Within ωB97X-D3(BJ), gaseous Cu(MeCp)2⁺ (triplet, cation of: bis(methylcyclopentadienyl)copper) (remark: a ground state's spin is unsure) is found to have a shortest Cu-C distance (center to ligand) of 2.184 Å, a longest Cu-C distance (center to ligand) of 2.213 Å and a MeCp-Cu-MeCp angle of 178 degrees.